Simulation summary

crystal & symmetry & system & theory & remark & result \\
\hline
Ag2SnGeTe4 & Fmm2 & neutral Sn vacancy, 32-atom cell & optB88-vdW & - & density of electronic states g(E) within roughly 0.4 eV on either side of the Fermi level 0.419 states/eV per atom \\
Cr1 Mo1 Nb6 & I4/mmm, #139 & manganese substitutional on chromium (Mn$_{\mathrm{Cr}}$), 1 in 4 & hybrid DFT (HSE06) & - & density of electronic states g(E) within roughly 0.4 eV on either side of the Fermi level 0.847 states/eV per atom \\
Co1 Ir2 Sc3 Sn3 & P$\bar{6}$2m, #189 & neutral tin on the iridium site (Sn$_{\mathrm{Ir}}$), 27-atom cell & HSE12s & doubtful & density of electronic states g(E) within roughly 0.4 eV on either side of the Fermi level 0.245 states/eV per atom \\
Mo1 Se4 Ta2 Te2 & P3m1, #156 & antimony substitutional on tellurium (Sb$_{\mathrm{Te}}$) (site 2 of 2), 1 in 8 & hybrid DFT (HSE06) & doubtful: the cells may differ in a second way, such as a distortion that only some of them made, so their differences needn't come from the stated change & density of electronic states g(E) within roughly 0.4 eV on either side of the Fermi level 0.436 states/eV per atom \\
In2 Pd9 Y1 & P4/mmm, #123 & silver substitutional on palladium (Ag$_{\mathrm{Pd}}$) (site 4 of 4), 1 in 18 & HSE12s & - & density of electronic states g(E) within roughly 0.4 eV on either side of the Fermi level 0.294 states/eV per atom \\
γ-TiAl & P4/mmm & Cd substituting for Al, 1 in 16 & DFT (r2SCAN) & - & density of electronic states g(E) within roughly 0.4 eV on either side of the Fermi level 0.836 states/eV per atom \\
TaMoCN & P3m1 & - & DFT-PBEsol & - & density of electronic states g(E) within roughly 0.4 eV on either side of the Fermi level 0.315 states/eV per atom \\
UScS3 & Cmcm & - & N12 & - & density of electronic states g(E) within roughly 0.4 eV on either side of the Fermi level 0.936 states/eV per atom; spin polarisation near the Fermi level 80.29 %; largest atomic spin magnetic moment 2.408 μ_B \\
Ce2 Fe3 Ge9 La1 & Fmm2, #42 & - & hybrid DFT (HSE06) & doubtful: the average over energy may be far from the value at the Fermi level itself, and can even change the other way & density of electronic states g(E) within roughly 0.4 eV on either side of the Fermi level 0.433 states/eV per atom \\
Cu1 Mg1 Y1 & P$\bar{6}$2m, #189 & - & hybrid DFT (HSE06) & - & density of electronic states g(E) within roughly 0.4 eV on either side of the Fermi level 0.697 states/eV per atom \\
TiCu3Te3Se & R3m & - & DFT-PBEsol & - & density of electronic states g(E) within roughly 0.4 eV on either side of the Fermi level 0.621 states/eV per atom \\
Cr3Si-type Mo$_{3}$Si & - & gallium substitutional on molybdenum (Ga$_{\mathrm{Mo}}$), 1 in 24 & hybrid DFT (HSE06) & - & density of electronic states g(E) within roughly 0.4 eV on either side of the Fermi level 0.389 states/eV per atom \\
Rh2NiGa3 & P4/mmm & - & hybrid DFT (HSE06) & - & density of electronic states g(E) within roughly 0.4 eV on either side of the Fermi level 0.293 states/eV per atom \\
ordered Zr$_{0.25}$Ti$_{0.75}$Zn$_{2}$ & P3m1, #156 & neutral missing titanium atom (v$_{\mathrm{Ti}}$) (next to 3 Ti, 12 Zn and 1 Zr), 36-atom cell & hybrid DFT (HSE06) & - & density of electronic states g(E) within roughly 0.4 eV on either side of the Fermi level 0.368 states/eV per atom; spin polarisation near the Fermi level -5.62 %; total spin magnetic moment of the cell 15.13 μ_B; largest atomic spin magnetic moment 1.477 μ_B \\
O5 Ru1 W1 & Amm2, #38 & phosphorus substitutional on oxygen (P$_{\mathrm{O}}$) (next to 2 Ru and 1 W), 1 in 20 & r2SCAN-L & - & density of electronic states g(E) within roughly 0.4 eV on either side of the Fermi level 0.253 states/eV per atom \\
As1 La2 Te1 & P4/mmm, #123 & neutral arsenic on the tellurium site (As$_{\mathrm{Te}}$), 32-atom cell & hybrid DFT (HSE06) & - & density of electronic states g(E) within roughly 0.4 eV on either side of the Fermi level 0.317 states/eV per atom \\
A15 Nb3Pt & Pm-3n & Ca substituting for Nb, 1 in 24 & DFT (r2SCAN) & - & density of electronic states g(E) within roughly 0.4 eV on either side of the Fermi level 0.931 states/eV per atom \\
Cu5 Pt1 & P4/mmm, #123 & - & hybrid DFT (HSE06) & - & density of electronic states g(E) within roughly 0.4 eV on either side of the Fermi level 0.249 states/eV per atom \\
2H-Ag & - & substitutional niobium atom (Nb$_{\mathrm{Ag}}$), 6.25% Nb & r2SCAN+rVV10 & - & density of electronic states g(E) within roughly 0.4 eV on either side of the Fermi level 0.384 states/eV per atom \\
Al1 Ge2 La1 Ti1 & I$\bar{4}$m2, #119 & - & hybrid DFT (HSE06) & - & density of electronic states g(E) within roughly 0.4 eV on either side of the Fermi level 0.499 states/eV per atom \\
La2InGa & P4/mmm & Zn substituting for Ga, 1 in 8 & DFT (r2SCAN) & - & density of electronic states g(E) within roughly 0.4 eV on either side of the Fermi level 0.610 states/eV per atom \\
La1 Ni2 Sc1 Sn2 & P$\bar{3}$m1, #164 & - & DFT-PBEsol & - & density of electronic states g(E) within roughly 0.4 eV on either side of the Fermi level 0.621 states/eV per atom; Voigt–Reuss–Hill shear modulus 48.43 GPa; Young's modulus E in the Hill approximation 124.3 GPa; elastic modulus C$_{11}$ 183.7 GPa; elastic modulus C$_{12}$ 89.63 GPa; elastic modulus C$_{13}$ 50.41 GPa \\
Ge3 La2 Pt1 & Pmm2, #25 & lutetium substitutional on lanthanum (Lu$_{\mathrm{La}}$) (next to 10 Ge and 2 Pt), 1 in 8 & hybrid DFT (HSE06) & - & density of electronic states g(E) within roughly 0.4 eV on either side of the Fermi level 0.342 states/eV per atom \\
Al1 Au2 & Pnma, #62 & - & r2SCAN+SOC & - & density of electronic states g(E) within roughly 0.4 eV on either side of the Fermi level 0.215 states/eV per atom \\
Mg1 Sn1 Ti2 & P4/mmm, #123 & lead substitutional on magnesium (Pb$_{\mathrm{Mg}}$), 25% Pb & DFT (r2SCAN) & - & density of electronic states g(E) within roughly 0.4 eV on either side of the Fermi level 0.809 states/eV per atom \\
Rh2CuAl8 & C2/m & Si substituting for Al (13-fold site), 1 in 24 & DFT (r2SCAN) & - & density of electronic states g(E) within roughly 0.4 eV on either side of the Fermi level 0.250 states/eV per atom \\
LaFeAl11 & P-1 & - & OFR2 & - & density of electronic states g(E) within roughly 0.4 eV on either side of the Fermi level 0.461 states/eV per atom \\
Ti$_{2}$CdC MAX phase & - & - & DFT-PBEsol & - & density of electronic states g(E) within roughly 0.4 eV on either side of the Fermi level 0.677 states/eV per atom \\
Ge1 La1 Pt1 Si1 & P2$_{1}$/m, #11 & arsenic substitutional on germanium (As$_{\mathrm{Ge}}$), 1 in 8 & hybrid DFT (HSE06) & - & density of electronic states g(E) within roughly 0.4 eV on either side of the Fermi level 0.274 states/eV per atom \\
Mo1 Se3 Ta1 Te1 & Pmm2, #25 & neutral missing molybdenum atom (v$_{\mathrm{Mo}}$) (next to 4 Se and 2 Te), 24-atom cell & r2SCAN+rVV10 & doubtful: the cells may differ in a second way, such as a distortion that only some of them made, so their differences needn't come from the stated change & density of electronic states g(E) within roughly 0.4 eV on either side of the Fermi level 0.393 states/eV per atom \\
Ag6 Al1 Cu5 & Amm2, #38 & neutral missing silver atom (v$_{\mathrm{Ag}}$) (next to 8 Ag, 2 Al and 2 Cu), 36-atom cell & hybrid DFT (HSE06) & - & density of electronic states g(E) within roughly 0.4 eV on either side of the Fermi level 0.254 states/eV per atom \\
NbVW2Si2C6 & Cm & - & DFT-PBEsol & - & density of electronic states g(E) within roughly 0.4 eV on either side of the Fermi level 0.373 states/eV per atom \\